ωB97M-V//ωB97X-D3(BJ) gives gaseous MgH(NiPr2) (name: (diisopropylamido)hydridomagnesium) an E(cation//cation) − E(cation//neutral) of -0.26 eV. ωB97M-V//ωB97X-D3(BJ) predicts that gaseous Nb(iPr)F4 (name: tetrafluoro(isopropyl)niobium) has an E(cation//cation) − E(cation//neutral) of -1.20 eV and a negative-ion energy change on relaxing from the neutral's geometry of -0.59 eV. ωB97M-V//ωB97X-D3(BJ) gives gaseous Ti(NMe2)3(O2CH) (name: tris(dimethylamido)(formato)titanium) an E(cation//cation) − E(cation//neutral) of -0.87 eV. ωB97M-V//ωB97X-D3(BJ) predicts that gaseous Ge(dmae)2 (name: bis(2-dimethylaminoethoxo)germanium) has an E(cation//cation) − E(cation//neutral) of -0.86 eV. ωB97M-V//ωB97X-D3(BJ) gives gaseous Cr(C6H6) (name: (benzene)chromium) an E(cation//cation) − E(cation//neutral) of -0.23 eV and a ΔE for relaxation of the anion from the neutral geometry to a weakly bound fragment complex of -0.59 eV. ωB97M-V//ωB97X-D3(BJ) predicts that gaseous WCl5(OtBu) (name: (tert-butoxo)pentachlorotungsten) (remark: the ion is at best metastable) has an E(cation//cation) − E(cation//neutral) of -1.03 eV. ωB97M-V//ωB97X-D3(BJ) predicts that gaseous Co(CO)2(NO)(OH2) (name: aquadicarbonyl(nitrosyl)cobalt) (remark: spin-contaminated) has an E(cation//cation) − E(cation//neutral) of -0.69 eV. ωB97M-V//ωB97X-D3(BJ) gives gaseous Pt(vtms)(CO)2 (name: dicarbonyl(vinyltrimethylsilane)platinum) an E(cation//cation) − E(cation//neutral) of -0.81 eV and a negative-ion energy change on relaxing from the neutral's geometry of -0.10 eV. ωB97M-V//ωB97X-D3(BJ) predicts that gaseous SbMe2(NHtBu) (name: (tert-butylamido)dimethylantimony) has an E(cation//cation) − E(cation//neutral) of -0.79 eV. ωB97M-V//ωB97X-D3(BJ) gives gaseous YCl2(NMe2) (name: dichloro(dimethylamido)yttrium) an E(cation//cation) − E(cation//neutral) of -0.61 eV and a negative-ion energy change on relaxing from the neutral's geometry of -0.14 eV.